With r2SCAN, we obtain for iodine interstitial migration in cubic W [Im-3m, No. 229] (at the highest saddle for diffusion in three dimensions, I next to 8 W, host W displaced off the lattice sites) a lower vibrational energy ħω of I perpendicular to the migration path (host atoms fixed) of 28 meV and a vibrational quantum of I for the higher of two modes orthogonal to the reaction coordinate (rigid host) of 35 meV.
Calculations on I bound to the Cu vacancy in tetragonal CuAl2 [I4/mcm, No. 140] (I next to 3 Cu and 10 Al, one Al atom moved from its own site to a site of Cu) with r2SCAN yield an energy quantum of the softest of the three localised iodine vibrations with the host held fixed of 11 meV, an I LVM energy (middle of 3 modes, fixed host) of 13 meV and an energy of the highest of the three local vibrational modes of I in a frozen host lattice of 16 meV.